First-principles data

r²SCAN ΔSCF on r²SCAN+rVV10 geometries run on bare monoclinic-phase HfO2 (001) substrate, O atom (bonded to C and Si, and to 2 Hf of the surface) of intact adsorbed Si(OEt)4, adsorbed at a surface density of 0.95 × 10¹⁴ per cm² (remark: its lab check passed, but had no case like this; the surface is metastable, as it has a lower form; partly dissociated, with a bond stretched by over 18%; at best metastable, as a reacted form is lower) finished: BE(O 1s) relative to E_vac of the surface prior to adsorption (single-line experimental calibration) = 537.61 eV, O 1s core-level shift with respect to the substrate line = 1.57 eV, ΔBE_initial(O 1s) vs. substrate peak = 1.03 eV, core-hole screening contribution to the O 1s BE shift relative to the substrate signal = 0.54 eV